DFT results

[DFT-HSE06] a Ge vacancy near the interface of SiO2 on Ge(001), 7.7 Å into the Ge from interface 1, at a site bonded to 4 Ge (remark: one site in one model; one charge is only metastable; not converged with the cell's size; this method missed its lab check): vertical level above valence band of Ge (charge -3 to -4) = 1.10 eV, relaxation energy after the vertical transition (charge -3 to -4) = 0.15 eV, vertical level above valence band of Ge (charge -4 to -3) = 0.88 eV, relaxation energy after the vertical transition (charge -4 to -3) = 0.07 eV, mass-weighted displacement ΔQ between the charge states (-3/-4) = 2.5 amu^½ Å
[DFT-HSE06] Ge vacancy defect near the (001) Ge/GeO2 interface, depth 8.4 Å in Ge (interface 2), site coordinated by 4 Ge (remark: one site in one model; not converged with the cell's size; this method missed its lab check): vertical level above valence band of Ge (charge -1 to -2) = 0.31 eV, relaxation energy after the vertical transition (charge -1 to -2) = 0.14 eV, vertical level above valence band of Ge (charge -2 to -1) = 0.04 eV, relaxation energy after the vertical transition (charge -2 to -1) = 0.13 eV, mass-weighted displacement ΔQ between the charge states (-1/-2) = 3.2 amu^½ Å
[DFT-HSE06] interface-near V_Ge in pseudomorphically strained Ge on Si(001), depth 2.2 Å in Ge (interface 1), site coordinated by 4 Ge (remark: one site in one model; this method missed its lab check): vertical level above valence band of Ge (charge 0 to -1) = 0.15 eV, relaxation energy after the vertical transition (charge 0 to -1) = 0.11 eV, vertical level above valence band of Ge (charge -1 to 0) = -0.07 eV, relaxation energy after the vertical transition (charge -1 to 0) = 0.11 eV, mass-weighted displacement ΔQ between the charge states (0/-1) = 2.8 amu^½ Å